First-principles data

Formula	Symmetry	System	Method	Remark	Result
wurtzite gallium(III) nitride	-	Ga vacancy neighboring Ga-site Zn, net spin 3 μB at charge -1 and 2 μB at charge -2	HSE06 hybrid DFT	the spin is unsure; the pair isn't bound at some charges	transition level above valence band (-1/-2) 1.67 eV; transition level below conduction band (-1/-2) 1.55 eV
rock-salt PbSe	Fm-3m	F on Se's site	DD-RSH-CAM + a hydrogenic model with r2SCAN's band mass	spin-orbit coupling matters here, and is left out; this method missed its lab check	transition level above valence band (+1/0) 0.54 eV; transition level below conduction band (+1/0) 0.00 eV